Calculated properties

## rhombohedral Sr<sub>3</sub>SnSeS<sub>3</sub> in R3m, No. 160
the study of doping limits (r2SCAN, against HSE06's band edges) results
p-type Fermi-level pinning energy above the valence-band maximum: -0.90 eV
n-type doping limit below the conduction band minimum: 0.92 eV

## Th2TiC2Se2 in I4/mmm
DFT-r2SCAN results
formation enthalpy: -1.29 eV atom⁻¹

## Sr2SmSbO6 in P21/c
DFT-r2SCAN results
remark: 4f moments left out
magnetic moment: 0.00 μB/atom

## orthorhombic YCoGeO<sub>5</sub> in Pbam, No. 55
TASK results
computed VBM–CBM gap: 1.53 eV

## rhombohedral Y<sub>4</sub>Co<sub>7</sub>Ga in R-3m, No. 166
DFT-r2SCAN results
computed VBM–CBM gap: 0.00 eV

## orthorhombic InO(OH) in Pmn2<sub>1</sub>, No. 31, (110)-oriented surface
DFT-r2SCAN results
surface energy: 0.89 J m⁻²

## monoclinic Al<sub>3</sub>F<sub>11</sub> in P2<sub>1</sub>/c, No. 14
an optimally tuned hybrid results
computed VBM–CBM gap: 12.43 eV

## orthorhombic Mn<sub>2</sub>Co<sub>3</sub>Al in Cmmm, No. 65
DFT-r2SCAN results
magnetic moment: 1.34 μB/atom

## rhombohedral Rh<sub>4</sub>Pd<sub>2</sub>Pt in R-3m, No. 166
DFT-r2SCAN results
computed VBM–CBM gap: 0.00 eV

## monoclinic Y<sub>9</sub>Co<sub>8</sub>Al<sub>7</sub> in Pm, No. 6
DFT-r2SCAN results
ρ<sub>calc</sub>: 5.31 g/cc
signed distance to the hull of all other phases (positive above): 41 meV per atom
cohesive energy per atom: 4.48 eV atom⁻¹
DOS at E<sub>F</sub>: 0.51 per eV per atom

## monoclinic Cu<sub>5</sub>AuGa<sub>2</sub>Al<sub>4</sub>O<sub>12</sub> in P2/m, No. 10
DFT-r2SCAN results
magnetic moment: 0.00 μB/atom

## cubic RaPdSi in P2<sub>1</sub>3, No. 198
DFT-PBEsol results
bulk modulus: 67 GPa